DFT results

## monoclinic HfO2, Cu atom occupying a Hf lattice site, ground-state structure at each charge state q
DD-r2SCAN results
remark: the spin is unsure; not checked against measurements
double acceptor level (−1/−2) above Ev: 2.06 eV
pressure derivative of the (-1/-2) level position above the valence-band maximum: 30 meV/GPa
pressure coefficient of the energy separation from the (-1/-2) level up to the CBM: -22 meV/GPa

## beta-Ga2O3 in C2/m, C on O's site, on the O site with 3 Ga neighbours at a mean 1.87 Å, net spin 0 μB at charge +2 and 1 μB at charge +1, in a metastable form at charge +2
DD-r2SCAN results
remark: one charge is never the lowest (negative U); a lower electronic state was found
double donor level (+2/+1) above Ev: 2.02 eV
double donor level (+2/+1) below Ec: 3.52 eV

## extra ruthenium atom in porous organosilicate glass (SiCOH) with a 2:3 methyl-to-Si ratio, mean over the most stable site of each cell
PBEsol on r2SCAN geometries results
remark: not checked against measurements; the glass is a bond-switching model
acceptor level (0/−1) above Ev: 4.65 eV

## Ga_S point defect in suspended monolayer GaS
r2SCAN+rVV10 results
remark: the same atoms are lower as another defect; such values missed their lab check
double donor level (+2/+1) above Ev: -0.51 eV
double donor level (+2/+1) below Ec: 3.32 eV
ε(+2/+1) − E_vac: -7.00 eV
donor level (+1/0) above Ev: 0.52 eV
donor level (+1/0) below Ec: 2.28 eV
ε(+1/0) − E_vac: -5.97 eV

## 4H-SiC in P63mc, Cd on Si's site, on the hexagonal site of Si, net spin 1 μB at charge -1 and 0 μB at charge -2
hybrid DFT (HSE06) results
double acceptor level (−1/−2) above Ev: 1.40 eV
double acceptor level (−1/−2) below Ec: 1.74 eV

## CuAu-I Ga0.5Al0.5As, Si atom occupying an Al lattice site, chemically ordered alloy
r2SCAN with HSE06 band edges + a hydrogenic model with r2SCAN's band mass results
remark: not converged with the cell's size; this method missed its lab check
donor level (+1/0) above Ev: 1.83 eV
donor level (+1/0) below Ec: 0.02 eV

## β-Si3N4 in P63/m, B on Si's site next to interstitial H, net spin 0 μB at charge 0 and 1 μB at charge -1, in a metastable form at charge -1
DFT (r2SCAN) results
remark: it has rearranged away from the named sites; one charge is never the lowest (negative U); this method missed its lab check
acceptor level (0/−1) above Ev: 4.46 eV
acceptor level (0/−1) below Ec: 0.53 eV

## C in #227, substitutional N atom, ground-state structure at each charge state q
DFT (r2SCAN) results
donor level (+1/0) above Ev: 2.80 eV
pressure derivative of the (+1/0) level position above the valence-band maximum: 11 meV/GPa
pressure coefficient of the energy separation from the (+1/0) level up to the CBM: -6 meV/GPa
observed: C (diamond, Fd-3m): defect level below the conduction band = 1.7 eV (for N, donor)

## diamond cubic Si in #227, Zn–vacancy pair, spin magnetic moments of 1 and 2 μB in charge states -1 and -2, respectively, metastable in charge state -2
HISS results
remark: it has rearranged away from the named sites; the spin is unsure; this method missed its lab check
double acceptor level (−1/−2) above Ev: 1.11 eV
double acceptor level (−1/−2) below Ec: 0.31 eV

## Sn vacancy (V_Sn) in an unsupported SnO monolayer
r2SCAN+rVV10 results
remark: such values missed their lab check
double acceptor level (−1/−2) above Ev: 1.75 eV
double acceptor level (−1/−2) below Ec: 1.67 eV
ε(-1/-2) − E_vac: -4.11 eV

## interstitial Se inside the layer in free-standing monolayer WSe2 (2H) under 4% biaxial tension
dielectric-dependent range-separated hybrid r2SCAN results
remark: such values missed their lab check
double donor level (+2/+1) above Ev: -0.03 eV
double donor level (+2/+1) below Ec: 1.98 eV
ε(+2/+1) − E_vac: -5.87 eV

## an adatom of H on free-standing monolayer MoS2 (2H) under 4% biaxial tension
rev-vdW-DF2 results
remark: a shallow level, mostly set by the cell's size; depends on the cell's size; such values missed their lab check
donor level (+1/0) above Ev: 0.51 eV
donor level (+1/0) below Ec: 0.39 eV
ε(+1/0) − E_vac: -5.43 eV

## Nb_Mo in free-standing monolayer 2H-MoSe2
r2SCAN+rVV10 results
remark: depends on the cell's size; such values missed their lab check
donor level (+1/0) above Ev: -0.25 eV
donor level (+1/0) below Ec: 1.82 eV
ε(+1/0) − E_vac: -5.83 eV

## alpha-quartz SiO2 in P3221, interstitial Cu, in its lowest form at each charge
hybrid DFT (HSE06) results
remark: not checked against measurements
double donor level (+2/+1) above Ev: 1.35 eV

## Co_W in free-standing monolayer 2H-WS2
r2SCAN+rVV10+SOC results
remark: such values missed their lab check
donor level (+1/0) above Ev: 0.04 eV
donor level (+1/0) below Ec: 1.67 eV
ε(+1/0) − E_vac: -5.68 eV
acceptor level (0/−1) above Ev: 1.06 eV
acceptor level (0/−1) below Ec: 0.65 eV
ε(0/-1) − E_vac: -4.66 eV

## O on N's site beside a vacancy of N in free-standing monolayer h-BN
rev-vdW-DF2 results
remark: such values missed their lab check
double donor level (+2/+1) above Ev: -0.64 eV
ε(+2/+1) − E_vac: -6.62 eV
donor level (+1/0) above Ev: 0.43 eV
ε(+1/0) − E_vac: -5.55 eV
acceptor level (0/−1) above Ev: 3.57 eV
ε(0/-1) − E_vac: -2.40 eV

## α-Al2O3 in R-3c, interstitial Au, net spin 1 μB at charge 0 and 0 μB at charge -1
HISS results
remark: one charge is never the lowest (negative U); this method missed its lab check
acceptor level (0/−1) above Ev: 6.16 eV
acceptor level (0/−1) below Ec: 3.29 eV

## carbon atom replacing sulfur in a free-standing 1T-HfS2 monolayer
hybrid DFT (HSE06) results
remark: the same atoms are lower as another defect; such values missed their lab check
donor level (+1/0) above Ev: 0.84 eV
donor level (+1/0) below Ec: 1.34 eV
ε(+1/0) − E_vac: -6.22 eV
transition level (0/−2) above Ev: 1.35 eV
transition level (0/−2) below Ec: 0.84 eV
ε(0/-2) − E_vac: -5.71 eV

## Dy2O3 in #206, Cl interstitial
r2SCAN with HSE06 band edges results
remark: a lower state may be missing; the guest may have taken a host atom's site; a charge may not be stable; the host's gap may be too narrow; the carriers probably lie mostly on the host's atoms; 4f levels left out
donor level (+1/0) above Ev: 1.39 eV
donor level (+1/0) below Ec: 4.06 eV
acceptor level (0/−1) above Ev: 1.59 eV
acceptor level (0/−1) below Ec: 3.86 eV

## ordered Hf0.5Zr0.5O2 in #7, C atom occupying an O lattice site complexed with an Al atom occupying a Hf lattice site, atomically ordered alloy, global-minimum geometry for each charge state q
DFT (r2SCAN) results
remark: the pair may not be bound; its two charges lie on unlike sites or axes; not checked against measurements
transition level (0/−3) above Ev: 2.76 eV
pressure derivative of the (0/-3) level position above the valence-band maximum: 6 meV/GPa
pressure coefficient of the energy separation from the (0/-3) level up to the CBM: 7 meV/GPa

## Al adsorbed on a freestanding phosphorene monolayer
r2SCAN+rVV10 results
remark: such values missed their lab check
donor level (+1/0) above Ev: 0.54 eV
donor level (+1/0) below Ec: 0.50 eV
ε(+1/0) − E_vac: -4.66 eV
acceptor level (0/−1) above Ev: 1.20 eV
acceptor level (0/−1) below Ec: -0.17 eV
ε(0/-1) − E_vac: -4.00 eV

## excess Tl atom in non-crystalline Si3N4, mean over the most stable site of each cell
PBEsol on r2SCAN geometries results
remark: not checked against measurements; a learned potential made the glass; the guest binds to a flaw of the glass in some cells; charge or spin leaves the guest in some cells; inside a band
transition level (+3/+1) above Ev: -0.33 eV

## t-ZrO2, Se atom occupying an O lattice site
hybrid DFT (HSE06) results
remark: the carriers may be the host's own; the host's gap may be too narrow
transition level (0/−2) above Ev: 5.23 eV
transition level (0/−2) below Ec: 0.50 eV

## hexagonal La2O3 in #164, C interstitial
hybrid DFT (HSE06) results
remark: r2SCAN misplaces the host's 4f levels; a lower state may be missing; the host's gap may be too narrow; this method missed its lab check
transition level (+4/+2) above Ev: 2.96 eV
transition level (+4/+2) below Ec: 2.31 eV
transition level (+2/0) above Ev: 3.00 eV
transition level (+2/0) below Ec: 2.27 eV